First-principles data

With r2SCAN+rVV10, we obtain for LaAsTe (001) [Pnma]/OsSb2 (010) [Pnnm] a separation work of 0.80 J/m², a smallest cross-interface atomic separation of 2.85 Å and an interface dipole potential of -1.05 eV.
Calculations on Ca(OH)2 (0001) [P-3m1]/1L-MoTe2 with r2SCAN+rVV10 (remark: this method missed its lab check) yield an out-of-plane static εr of the film of 4.30.
Calculations on the Ge0.875Sn0.125/AlAs0.75Sb0.25 interface, (110) orientation, at the in-plane lattice constant of Ge with HSE06+SOC (remark: this method failed a lab check: barrier for electrons) yield a conduction band offset ΔEc (positive if lower in Ge0.875Sn0.125) of -0.011 eV.
Calculations on Sb2Se3 (100) [Pnma]/CuI (100) [F-43m] with r2SCAN+rVV10 yield a separation work of 0.23 J/m², a smallest cross-interface atomic separation of 2.33 Å and an interface dipole potential of -0.83 eV.
Calculations on MgF2 (100) [P42/mnm]/IrO2 (100) [P42/mnm] with r2SCAN+rVV10 (remark: this method missed its lab check) yield an electronic contribution to the film's out-of-plane dielectric constant of 1.96.
With r2SCAN+rVV10 with HSE06 band edges, we obtain for P42/mnm MgF2(100) on Fm-3m ZrO2(111) a valence band offset ΔEv (positive if lower in ZrO2) of -3.20 eV and a conduction band offset ΔEc (positive if lower in ZrO2) of 1.43 eV.
With r2SCAN+rVV10, we obtain for Ti5Si4 (001) [P41212]/BaS3 (001) [P-421m] (remark: this method failed a lab check: work of separation) a separation work of 3.40 J/m².
Calculations on a TiAl contact on N-terminated diamond (001) with r2SCAN yield a specific interfacial energy of 0.76 J/m².